{"formula": "slab model of the tetragonal HfO2 (100) surface (P42/nmc, free-standing, 8 cation layers)", "case": "indexed with a = 3.6 Å, b = 3.6 Å, c = 5.2 Å, coverage of 3 HCl per 37 Å² on each surface", "xc": "one-shot HSE06 on r2SCAN+rVV10 orbitals and geometries", "remark": "not checked against measurements; some molecules are loosely bound and turn easily; sensitive to the arrangement of H; the k-mesh can miss a band edge", "ionisation energy (mean of both faces) [eV]": 8.46, "electron affinity (mean of both faces) [eV]": 3.02, "calculated band gap (counting any surface states) [eV]": 5.43}
{"formula": "slab model of the tetragonal ZrO2 (101) surface (P42/nmc, free-standing, 6 cation layers)", "case": "2 Y on Zr sites and 1 O vacancy per 45 Å² cell, dopants in the innermost layers, clean surfaces, indices of the 3.6 × 3.6 × 5.2 Å bulk cell", "xc": "r2SCAN+rVV10", "remark": "not checked against measurements; the doped film is only metastable; the k-mesh can miss a band edge", "ionisation energy (face with the higher vacuum level) [eV]": 7.14, "ionisation energy (face with the lower vacuum level) [eV]": 7.09, "electron affinity (face with the higher vacuum level) [eV]": 2.90, "electron affinity (face with the lower vacuum level) [eV]": 2.85, "calculated band gap (counting any surface states) [eV]": 4.24}